DFT results

formula & space group & theory & remark & net spin moment [μB/atom] \\
\hline
Ca2SnS4 & P-1 & r2SCAN+rVV10 & - & 0.00 \\
Ca$_{3}$Zr$_{4}$As$_{3}$ & #125 & r2SCAN & the magnetic order is undecided & 0.04 \\
Ra2SiO4 & Pnma & r2SCAN & - & 0.00 \\
Mn2GaGe & I4/mmm & r2SCAN & - & 0.00 \\